DFT results

Zn2SnS4 [I-4] by HSE -> calculated E<sub>g</sub>^dir 2.58 eV, bandgap calculated with spin–orbit coupling (SOC) 2.56 eV